Simulation summary

Crystal & Symmetry & System & Method & E$_{strained}$ − E$_{unstrained}$ [meV atom⁻¹] & Uniaxial stress (+ tensile, − compressive) [GPa] \\
\hline
Tl$_{2}$NbO$_{3}$F & I4mm & -1.5% [100] uniaxial strain, lateral dimensions fixed & DFT-PBEsol & 2.382 & -2.607 \\